Task: estimate the HSE06 on r²SCAN geometries result for an O atom (bonded to 1 Ga and 3 Zn; 3.46 Å from the defect) at an O vacancy holding one H (charge -1; as H on metal; the missing O was bonded to 1 Ga and 3 Zn; nearest metals Ga at 1.5 Å, Zn at 1.7 Å, Zn at 1.8 Å, Zn at 2.0 Å and Ga at 3.3 Å) in amorphous Ga-Zn-O with Ga:Zn = 1:1 (remark: such values missed their lab check; a learned potential made the glass; metals trap two of the electrons, and in HSE06 such forms are almost never as stable as charge +1).
Answer: nuclear quadrupole coupling constant C_Q of ¹⁷O -3.15 MHz

Q: What does LAK on r²SCAN geometries give for an O atom (bonded to 2 Ga and 1 Zn at 1.82 to 1.99 Å) in glassy InGaZnO4 (defect-free, quenched sample 1) (remark: such values missed their lab check; a learned potential made the glass)?
A: The nuclear quadrupole coupling constant C_Q of ¹⁷O is 4.95 MHz.

Q: What does r²SCAN+rVV10 give for P21/c ZrO2 co-doped with 3.12% Al and 3.12% Sc on the cation sublattice, charge-compensated by vacancies on 1.56% of O sites (stress-free, one quasi-random Zr30AlScO63 cell)?
A: The average dynamical charge of Al, Born (transverse) is 3.34 e, the average dynamical charge of Zr, Born (transverse) is 5.26 e, the average dynamical charge of Sc, Born (transverse) is 3.98 e and the average dynamical charge of O, Born (transverse) is -2.62 e.

Q: What does r²SCAN-D4/SMD//B3LYP-D4 give for the breaking of the silicon–germanium bond of Si(OSiH3)(GeH3)2-GeH3, a cluster mimicking SiGe covered by its native oxide, by the OH⁻ ion in water (3 further explicit waters, etchant at 1 mol/L, associative path) (remark: this method missed its lab check; the change with temperature is unreliable; rough, as its top isn't a saddle; ωB97M-V's barriers for Ge and SiGe are far above those from measured etch rates)?
A: The decadic logarithm of the Eyring–Polanyi rate per bond in s⁻¹ at 80 °C with etchant at 1 mol dm⁻³ is 6.4.

Q: What does r²SCAN-D4//ωB97X-D3(BJ) give for the gas-phase dissociative electron attachment e⁻ + nPrSH → CH3CH2CH2S + H⁻ (parent molecule: 1-propanethiol) (remark: not checked against measurements)?
A: The Eth (thermochemical, 0 K) is 2.87 eV.

Task: estimate the rev-vdW-DF2 result for the bimolecular surface reaction of MoO2Br2 and BH2 adsorbates to MoO2Br and BH2Br adsorbates on the (110) face of molybdenum (remark: this method puts whole depositions too far uphill).
Answer: reaction energy with each species adsorbed separately 0.84 eV

Task: estimate the HSE06 (partly with r²SCAN force constants) + T-matrix and Boltzmann transport result for the point defect Se_Ge in zinc blende GeSi (ordered model, charge +1, 1 unpaired electron, no free-carrier scattering) (remark: the same calculation in r2SCAN missed its lab check on dopants that give free carriers; leaves out scattering by the defect's spin or reorientation; from a small supercell, whose images affect the defect strongly; the real, disordered material conducts heat much less well).
Answer: defect concentration for a 10% reduction in lattice thermal conductivity at 300 K 1.6e+18 per cm³ and defect concentration for a 50% reduction in lattice thermal conductivity at 300 K 3.1e+19 per cm³

Task: estimate the LAK with a full core hole on r²SCAN geometries result for an O atom (neighbours Ga at 1.80 Å (which has 4 O), Zn at 1.91 Å (4 O), Zn at 1.95 Å (4 O)) in a-InGaZnO (In:Ga:Zn = 1:1:2) (defect-free, quenched sample 2, 1 eV broadening, energy scale calibrated to ZnO's measured peak) (remark: such values missed their lab check; a learned potential made the glass).
Answer: leading-edge position of the O K-edge XAS at σ_abs = 0.25 Mb 532.12 eV, O K-edge XAS centroid (528–548 eV) 538.48 eV and E_peak of the O K-edge absorption (single peak) 535.8 eV

Task: estimate the RPBE//rev-vdW-DF2 result for HCl on Si/Ti-terminated Ti5Si3(0001) (remark: the same calculation in rev-vdW-DF2 missed its lab check on binding energies; the program warned about an electronic state).
Answer: G_ads (harmonic), 10 Pa, 200 °C 0.92 eV, G_ads (harmonic), 10 Pa, 300 °C 1.12 eV and G_ads (harmonic), 10 Pa, 400 °C 1.32 eV

Q: What does r²SCAN-D4//ωB97X-D3(BJ) give for gaseous SiMe2(SMe) (name: (methanethiolato)dimethylsilicon) (remark: not checked against measurements)?
A: The first vertical ionization energy is 7.11 eV, the adiabatic ionization energy (AIE) is 6.10 eV, the vertical electron affinity EA_v is 0.45 eV, the adiabatic electron affinity is 1.11 eV and the E(neutral) − E(anion) at the anion's equilibrium geometry is 1.82 eV.

Task: estimate the LDA result for AlN (wurtzite), In content 33.3% of cation sites (stress-free, one quasi-random Al32In16N48 cell, single domain) (remark: not checked against measurements).
Answer: C11 323 GPa, C12 132 GPa, C13 107 GPa, C33 332 GPa and C44 85 GPa

Task: estimate the HSE06 on r²SCAN geometries result for a Ga atom (bonded to 4 O; 3.71 Å from the defect) at interstitial H (charge +1; as a hydroxyl; nearest metals Ga at 2.4 Å, Zn at 2.5 Å, Ga at 2.9 Å, In at 3.0 Å and In at 3.0 Å) in a-InGaZnO (In:Ga:Zn = 1:3:2) (remark: such values missed their lab check; a learned potential made the glass).
Answer: gallium-71 quadrupolar coupling C_Q -14.9 MHz

Q: What does ωB97M-V//r²SCAN+rVV10 give for MeOH adsorbed on fluorinated α-Al2O3(0001), with 15.3 bridging F per nm² (coverage 0.73 per nm², intact) (remark: not checked against measurements)?
A: The adsorption energy (negative if bound) is -0.25 eV.

Q: What does LC-ωPBE-D3(BJ)/SMD//B3LYP-D4 give for aqueous-phase Ta–O bond scission by HF + H3O⁺ in the Ta2O5 model cluster TaO(OH)2-OTaO(OH)2 (3 further explicit waters, etchant at 1 mol/L, its parts already together, a path on which the metal first binds the new group) (remark: this method missed its lab check; the metal has fewer neighbors than in many solids, so may react far more easily than its film; the metal may hold too few waters; ωB97M-V's barriers on metals are below measured ones; forms with a further bridge, which can be much lower, were left out)?
A: The effective activation Gibbs energy at 25 °C (maximum rise above the lowest preceding minimum, reactants included) is 72.5 kJ mol⁻¹ and the lg(k/s⁻¹) per bond from Eyring theory at 25 °C and c(preassociated etchant) = 1 mol/L is 0.1.

Q: What does rev-vdW-DF2 give for CH2CCHC on Co/Si-terminated CoSi(100) (remark: this method missed its lab check)?
A: The formation energy (reference species: CH4(g), H2(g)) is 4.82 eV.

Task: estimate the harmonic transition-state theory on r²SCAN+rVV10//rev-vdW-DF2 result for the elementary step Al(Me-AMD)I* → Al(Me-AMD)* + I* over the Al–Rh-terminated (110) surface of RhAl (Me-amd: N,N'-dimethylacetamidinate) (remark: the same calculation in rev-vdW-DF2 missed its lab check on barriers; a pose with a barely broken bond is lower).
Answer: log10 of the forward rate constant in s⁻¹ at 200 °C 12.4, log10 of the forward rate constant in s⁻¹ at 300 °C 12.4 and log10 of the forward rate constant in s⁻¹ at 400 °C 12.4